r2SCAN+rVV10 gives orthorhombic Ge2Hf5Si6W3 in #25 a calculated band gap of 0.00 eV.
LDA predicts that rhombohedral BaO3Ti has a mean electron effective mass of 0.77 electron masses. Experiment gives BaO3Ti (phase not stated) an electron mass of 10 m_e (smallest effective mass, slightly oxygen-deficient).
PBE+U predicts that orthorhombic Fe9Mg3O16 in #21 has a formation energy of -2.00 eV per atom.
r2SCAN predicts that tetragonal HgS4Zn3 in #115 (+1.2% biaxial strain in the (001) plane) has a volume of 21.2 Å³ per atom.